{"formula": "reaction IrCp(CO)2* → Ir(CO)2* + (Cp)* on Ir(111) precovered with 5.0 O per nm²", "case": "surface cell area 1.61 nm²", "xc": "rev-vdW-DF2", "remark": "DFT didn't follow the whole path", "Ir-C separation at the saddle point for the dissociating bond [Å]": 2.39, "rigid-slab imaginary frequency at the first-order saddle point, given as a positive number [cm^-1]": 82, "net Bader charge on the adsorbate in the activated complex [e]": -0.07, "ZPE difference between transition state and initial state [eV]": -0.04}